[DFT-r2SCAN] antipolar orthorhombic (Pbca) Hf0.5Zr0.5O2 with Gd on 12.5% of the cation sites and compensating vacancies on 3.12% of the O sites, clamped to the polar phase's (001) plane at 0% biaxial strain, in its own lowest orientation, one quasi-random Hf14Zr14Gd4O62 cell (remark: not checked against measurements): energy relative to the polar Pca21 film = 1.0 meV per formula unit
[PBEsol ΔSCF on r2SCAN+rVV10 geometries] amorphous HfO₂ with 6.7 OH groups/nm², C atom (bonded to H and 2 C; one of 3 alike) of intact adsorbed pyridine, adsorbed at an areal density of 0.84/nm² (remark: not checked against measurements; one small patch, and a learned potential made the glass): core-level C 1s binding-energy shift (relative to C bonded to H and 2 C in gaseous pyridine, a mean over 3 such atoms) = -0.94 eV